When monoclinic ordered GaSe0.75S0.25 (Cm) (50% unlike-species pairs, Cm ordering) is calculated with PET-OMat-S+D3(BJ) (machine-learned potential), the energy relative to the Cm ordering with 39% unlike pairs is -1.584 meV/atom.
When triclinic ordered SrMgZn0.5Hg1.5Si2 (P1) is calculated with DFT-HSE06 (remark: doubtful: it includes the strain energy of another functional's geometry), the energy relative to the Cm ordering with 39% unlike pairs is 2.087 meV/atom.